| formula | symmetry | case | theory | remark | mean number of phonons emitted (Huang–Rhys factor) on relaxing in charge state +3 from the charge +2 geometry | accepting-mode phonon energy ħΩ for charge state +3, along the +3/+2 configuration coordinate [meV] | mean number of phonons emitted (Huang–Rhys factor) on relaxing in charge state +2 from the charge +3 geometry | accepting-mode phonon energy ħΩ for charge state +2, along the +3/+2 configuration coordinate [meV] | emission FWHM at 0 K for electron capture in charge state +3 [eV] |
|---|---|---|---|---|---|---|---|---|---|
| α-quartz SiO2 | No. 154 | phosphorus-for-oxygen substitution (PO), N↑ − N↓ equivalent to 0 μB at q = +3 and 1 μB at q = +2 | r2SCAN | it has rearranged away from the named sites; one charge is never the lowest (negative U); a lower electronic state was found; an unsure charge correction; one vibration describes it poorly; such values missed their lab check | 36 | 41 | 110 | 21 | 0.59 |